{"formula": "a-SiO2 with F (reconstructed)", "case": "one impact of a neutral 5 eV F atom, incidence along the surface normal, lateral distance 0.56 Å to the F atom 1.4 Å below the top and 0.92 Å to the Si atom 2.3 Å below the top, slab temperature 0 K", "xc": "r²SCAN molecular dynamics", "remark": "one trajectory, not a mean; a learned potential made the glass", "kinetic energy of the atoms that stay (at the run's end, after 235 fs) [eV]": 1.92, "gain in potential energy (at the run's end, after 235 fs) [eV]": 1.74, "energy carried off by the damping that stands for the surrounding solid (at the run's end, after 235 fs) [eV]": 1.37}
{"formula": "monoclinic HfO2", "sg": "P21/c", "case": "interstitial Cu, charge +1", "xc": "r2SCAN", "distance from Cu to O (the nearest O) [Å]": 1.90, "stretching force constant between Cu and O (the nearest O) [eV/Å²]": 10.3, "distance from Cu to O (the 2nd nearest O) [Å]": 1.96, "stretching force constant between Cu and O (the 2nd nearest O) [eV/Å²]": 6.4, "distance from Cu to O (the 3rd nearest O) [Å]": 1.97, "stretching force constant between Cu and O (the 3rd nearest O) [eV/Å²]": 7.0}
{"formula": "otherwise clean AlN(10-10) surface", "case": "reaction Ga(CH3)2* + H* → GaCH3* + CH4(g) (elimination from an adsorbed fragment; the group's CH3 leaves with the other site's H) at two bonded surface atoms (Al-H and N-Ga(CH3)2), 1.23 nm² simulation cell", "xc": "HSE06-D3(BJ)//r²SCAN+rVV10", "remark": "not checked against measurements; the forward barrier counts from a state in which a bond has already changed; the surface rearranged as it relaxed", "activation barrier (from an intermediate) [eV]": 1.67, "reverse barrier (from the adsorbed products) [eV]": 0.92}
{"formula": "bare monoclinic ZrO2(001)", "case": "ordered monolayer of the thiol C10H5F17S (R-SH → RS* + H*, R = 1H,1H,2H,2H-perfluorodecyl, H* on a surface anion), 1.86 molecules per nm², 1 per cell", "xc": "rev-vdW-DF2", "remark": "this kind of calculation missed its lab check; such tilts were far too large", "tilt of the tails from the surface normal [degrees]": 64}
{"formula": "am-Ga2O3", "case": "Ga atom (bonded to 5 O; 2.62 Å from the defect) at interstitial H (charge +1; as a hydroxyl; nearest metals Ga at 2.4 Å, Ga at 2.4 Å, Ga at 2.6 Å, Ga at 2.7 Å and Ga at 3.4 Å)", "xc": "LAK on r²SCAN geometries", "remark": "such values missed their lab check; a learned potential made the glass", "quadrupole coupling C_Q of ⁷¹Ga [MHz]": -23.5}
{"formula": "amorphous Ga-Zn-O with Ga:Zn = 1:5", "case": "O atom (bonded to 2 Ga and 1 Zn; 3.00 Å from the defect) at an O vacancy (charge 0; the missing O was bonded to 1 Ga and 3 Zn; nearest metals Zn at 1.6 Å, Ga at 1.6 Å, Zn at 2.4 Å, Zn at 2.4 Å and Ga at 3.2 Å)", "xc": "HSE06 on r²SCAN geometries", "remark": "such values missed their lab check; a learned potential made the glass", "quadrupole coupling C_Q of ¹⁷O [MHz]": 5.88}
{"formula": "SnO2 in non-crystalline form", "case": "reaction Sn-O + CH3OH → Sn-OCH3 + H-O of one molecule with one Sn-O bond, single reaction site chosen for low E_product, 2.09 Å bond, first shell of attacked Sn: 6 O, of leaving O: 3 Sn, θ at O = 106° and 124° relative to the bond", "xc": "rev-vdW-DF2 on r²SCAN+rVV10 geometries", "remark": "barely checked against measurements; a learned potential made the glass; probably about 0.2 eV too low, to judge by coupled cluster on molecules; the search is unsure in glasses with a metal; a higher saddle may lie on the way", "transition-state energy (relative to the free gas and the empty glass) [eV]": 1.92}
{"formula": "β-Si3N4(0001) functionalized with NH2 at 6.0/nm² and NH at 6.0/nm²", "case": "band of the C-C stretch of CH bonded to two C (mixed with the Si-C stretch of C bonded to two C and Si; bend of CH bonded to two C; the 3rd highest in wavenumber of 3 such; one mode per cell) at the reacting site after the step N-H* + SiPh(OMe)3 → N-SiPh(OMe)2* + MeOH, slab model with a cell area of 1.5 nm²", "xc": "r²SCAN+rVV10", "remark": "such values missed their lab check in r2SCAN+rVV10; the product may have lower forms", "harmonic wavenumber [cm-1]": 1139}
{"formula": "alpha-alumina", "case": "nitrogen-germanium pair (NO–GeAl), charge -1, spin 1/2, about C1 symmetry, nucleus: O with 3 Al at 1.82 to 1.95 Å and 1 Ge at 2.21 Å, 2.21 Å from the atom with the most spin", "xc": "r²SCAN on HSE06 geometries", "remark": "this charge is never the stable one; in a test radical the isotropic part was over 25% off the all-electron value", "isotropic ¹⁷O hyperfine coupling a [MHz]": -57.4, "axial ¹⁷O hyperfine coupling b (A∥ = a + 2b) [MHz]": -8.90}
{"formula": "reaction HI* → H* + I* on Ru(0001) precovered with 1.9 chd per nm²", "case": "1.59 nm² cell, chd: 1,3-cyclohexadiene", "xc": "harmonic transition-state theory on RPBE//rev-vdW-DF2", "remark": "any barrier to entering the layer is left out; the saddle is mainly another motion than the bond's breaking", "log10 of the reaction probability per collision from the gas (300 °C, if the layer doesn't block it)": -3.3}
{"formula": "a 2-atom Sn cluster on TiN(111), with a full layer of O in the places of the next N", "case": "lowest form found, unreacted with the surface", "xc": "PBEsol", "remark": "the same calculation in r2SCAN+rVV10 missed its lab check; the program warned about an electronic state; an idealized termination", "binding energy per atom against free atoms (positive if bound) [eV]": 2.83}
{"formula": "2H-tungsten diselenide", "case": "rhenium-chlorine pair (ReW–ClSe), 2H polytype, at the measured lattice, charge 0, atom: Cl with 2 W at 2.50 Å, 2 Se at 3.05 Å and 1 Re at 3.15 Å, part of the defect", "xc": "r²SCAN ΔSCF", "remark": "such values missed their lab check, which had only other elements", "core-level Cl 2p binding-energy shift (relative to Cl on Se's site at charge +1) [eV]": -2.03, "initial-state part of the Cl 2p shift (relative to Cl on Se's site at charge +1) [eV]": -2.03, "final-state (screening) part of the Cl 2p shift (relative to Cl on Se's site at charge +1) [eV]": 0.00}